First-principles data

The (130) surface plane of Hg₈Cd₇RhO₁₆ (C2/m, No. 12) was studied in DFT (r2SCAN), where its E_surf equals 0.5 J m-2.

Within DFT (r2SCAN), In2SnTe (I-42d) is found to have a shear modulus of elasticity of 17 GPa and a modulus of elasticity in tension of 44 GPa.